hydroxylated (101) face of α-cristobalite SiO2 with 4.9 OH nm⁻² present as single silanols, band of the bend of OH bonded to Si (3 modes per cell) at the reacting site before the step O-HfCl3* + N2H4 → O-HfCl2(NHNH2)* + HCl (earlier: HfCl4 binds at O-H and loses Cl as HCl), simulation cell of 1.6 nm² by DFT (PBEsol) (remark: not checked against measurements; rough, from few k-points) → infrared intensity (per cell, summed over both in-plane directions) 370 km/mol
ZnInGaO4 (zinc indium gallium oxide) [No. 160], H_i, ordered structure, charge state +1, phonon-carrier scattering neglected, directionally averaged by HSE06 (partly with r2SCAN force constants) + T-matrix and Boltzmann transport (remark: the same calculation in r2SCAN missed its lab check on dopants that give free carriers; the defect's scattering is probably a little low; the real, disordered material conducts heat much less well; rough, as an atom is too loosely held to be harmonic) → threshold defect concentration (lowering the lattice thermal conductivity at 300 K by 10%) 2.5e+19 cm⁻³, threshold defect concentration (lowering the lattice thermal conductivity at 300 K by 50%) 5.4e+20 cm⁻³